tetragonal LaIrSi3 [I4mm] was studied in DFT-PBE, where its N(E) within ~0.2 eV of EF equals 0.327 states/eV per atom.